First-principles data

Calculations on an isolated slab with 6 metal-atom layers built from bulk ferroelectric Pca21 HfO₂ in the (001) orientation (polar axis c, with 1 × (O replaced by N on the positive face and H⁺ added on the negative face) per 26 Å² cell) with r²SCAN+rVV10 (remark: not checked against measurements) yield an effective CN in cation plane 1, counted from the surface toward which the polarization points of 4.8, an effective CN in cation plane 2, counted from the surface toward which the polarization points of 6.7, an effective CN in cation plane 3, counted from the surface toward which the polarization points of 6.7, an effective CN in cation plane 4, counted from the surface toward which the polarization points of 6.8, an effective CN in cation plane 5, counted from the surface toward which the polarization points of 6.7 and an effective CN in cation plane 6, counted from the surface toward which the polarization points of 5.8.

With r²SCAN+rVV10, we obtain for an isolated slab with 8 metal-atom layers built from bulk ferroelectric Pca21 ZrO₂ in the (101) orientation (polar axis c, with 1 × (O replaced by 2 Cl) on each face per 37 Å² cell, faces named by its polarization as cut) (remark: not checked against measurements; the film left that phase as it relaxed, and what it became depends on the search) an effective CN in cation plane 1, counted from the surface toward which the polarization points of 5.8, an effective CN in cation plane 2, counted from the surface toward which the polarization points of 6.2, an effective CN in cation plane 3, counted from the surface toward which the polarization points of 6.8, an effective CN in cation plane 4, counted from the surface toward which the polarization points of 6.7, an effective CN in cation plane 5, counted from the surface toward which the polarization points of 6.7 and an effective CN in cation plane 6, counted from the surface toward which the polarization points of 6.7.

Calculations on a freestanding Hf₀.₅Zr₀.₅O₂ membrane with (100) faces and 6 cation layers, derived from the antipolar orthorhombic Pbca polymorph (indexed on a 10.0 × 5.2 × 5.1 Å cell, Hf and Zr in alternate planes, at +3% biaxial strain, bare) with r²SCAN+rVV10 (remark: not checked against measurements) yield a layer-resolved ECoN averaged over both slab faces, cation layer 1 from the surface of 5.1, a layer-resolved ECoN averaged over both slab faces, cation layer 2 from the surface of 6.8 and a layer-resolved ECoN averaged over both slab faces, cation layer 3 from the surface of 6.8.